PBEsol run on RuCu2Al [F-43m, #216] finished: theoretical bandgap energy = 0.00 eV
PBEsol run on PbSi3 [R3m, #160], same cell size and shape as SnSi3 finished: lowest zone-centre optic mode frequency (negative when imaginary) = 49.23 cm^-1